Calculated properties

Compound; Symmetry; Functional; Calculated E_g [eV]
Mg3La4Co2; P2/m; HSE03; 0.00